side-chain bond scission in cyclo[C(C(C)(CH2))CCC(CH3)(O)CHCH]* to form cyclo[C(C(C)(CH))CCC(CH3)(O)CHCH]* and H* on Ru(10-11) was studied in rev-vdW-DF2 (remark: not checked against measurements), where its energy change of the surface reaction, each species adsorbed on its own equals 0.09 eV.

CH3CH2OH* dissociation to CH3CH2O* + H* on Br/Mo(110) with 5.3 Br atoms/nm² (1.12 nm² cell) was studied in rev-vdW-DF2 (remark: not checked against measurements; the layer rearranges into a higher form than its reference, and a lower one may exist), where its energy change of the surface reaction, each species adsorbed on its own equals -1.22 eV.

The reaction Si-O + H2O → Si-OH + H-O of one molecule with one Si-O bond in densified a-SiO2 (at one 1.64 Å bond picked for a low product, with the attacked Si bonded to 4 O, and the leaving O to 2 Si at an angle of 123° to the bond) was studied in r²SCAN+rVV10 (remark: this method missed its lab check on reaction energies; the glass is a bond-switching model), where its ΔE_rxn (vs. free molecule + empty glass, negative = favourable) equals -0.90 eV.